CoMo (Pmma, orthorhombic)
functional: hybrid DFT (HSE06)
calculated electronic band gap: 0.00 eV

Ga2TaNbO8 (Cm)
functional: hybrid DFT (HSE06)
calculated electronic band gap: 5.25 eV

Pd6MgCa (P4/mmm, tetragonal)
functional: hybrid DFT (HSE06)
calculated electronic band gap: 0.00 eV

AlLiTe2O8 (C2/m, monoclinic), lattice fixed to that of LiAlSe2O8
functional: DFT (r2SCAN)
calculated electronic band gap: 1.95 eV